Simulation summary

ZrCl4 adsorbed on Si(100)-(2×1), with one NH2 and one H on each dimer, and every NH2 on the same side of the row, coverage 0.85 per nm², intact by rev-vdW-DF2//r2SCAN+rVV10 (remark: not checked against measurements) -> adsorption energy (negative if bound) -1.58 eV
atomic N adsorbed on fluorinated monoclinic ZrO2(-111), with 18.0 F per nm², at an adsorbate coverage of 0.75 per square nanometre by r2SCAN+rVV10 (remark: distant slab atoms move, so it may depend on the cell's size; the surface is metastable, as it has a lower form; a bond of the surface opens) -> Q<sub>Bader</sub>(adsorbate), net -0.42 e, vacuum level shift upon adsorption -0.48 eV, absolute Hirshfeld spin moment of the adsorbate 0.64 Bohr magnetons